{"compound": "orthorhombic AgCd2AlS4 (silver cadmium aluminum sulfide)", "space_group": "No. 31", "method": "r²SCAN+rVV10", "average volume per atom [Å3/atom]": 23.0}
{"compound": "triclinic RhPb8Ge7F48", "space_group": "No. 2", "method": "PBE0", "remark": "the magnetic order is undecided", "site magnetic moment (max.) [μB]": 0.62, "μ0M [T]": 0.01}
{"compound": "L10 TiGa", "space_group": "P4/mmm", "method": "DFT-r2SCAN", "D_calc [g/cm3]": 6.33, "energy above the lowest-energy combination of other phases [meV per atom]": -18, "crystal binding energy relative to isolated atoms [eV atom⁻¹]": 4.29, "total density of states (TDOS) at EF [per eV per atom]": 0.61}
{"compound": "trigonal Li-In compound Li7In2", "space_group": "No. 164", "method": "DFT-r2SCAN", "rigidity modulus [GPa]": 12, "modulus of elasticity [GPa]": 30}
{"compound": "δ-Ni3Sb (001)", "method": "the study of adsorption in BEEF-vdW (on RPBE's structures)", "Bayesian error estimate σ for the adsorption energy of hydrogen (BEEF-vdW) [eV]": 0.09, "Bayesian error estimate for the OOH adsorption energy (BEEF-vdW) [eV]": 0.33, "BEEF-vdW ensemble uncertainty in the adsorption energy difference between H and OOH [eV]": 0.33}
{"compound": "orthorhombic Ti4SiC2", "space_group": "No. 63", "method": "r²SCAN+rVV10", "B0 [GPa]": 192}
{"compound": "Mg2Cd3Se5", "space_group": "I-4m2", "method": "RPBE", "remark": "relaxed again to a volume 8% larger than its try's", "E_ads(H) from RPBE [eV]": 1.36}
{"compound": "β-Ta2H", "space_group": "C222", "method": "DFT-r2SCAN", "B0 [GPa]": 214}
{"compound": "trigonal Bi4GeS7", "space_group": "No. 164", "method": "HSE06+D3", "theoretical E_gap [eV]": 1.06}
{"compound": "orthorhombic Ca2ZrO4 (calcium zirconium oxide)", "space_group": "No. 55", "method": "G0W0@r²SCAN", "theoretical QP gap at the G0W0 level [eV]": 6.23}
{"compound": "triclinic Sr6Nb2O11 (strontium niobium oxide)", "space_group": "No. 1", "method": "DFT-r2SCAN", "D_calc [g/cm3]": 5.03, "energy above the lowest-energy combination of other phases [meV per atom]": -7, "crystal binding energy relative to isolated atoms [eV atom⁻¹]": 6.03}
{"compound": "triclinic Y16SiC7S8", "space_group": "No. 2", "system": "start: HSE06", "method": "GW (G0W0@HSE06)", "theoretical E_gap [eV]": 0.17}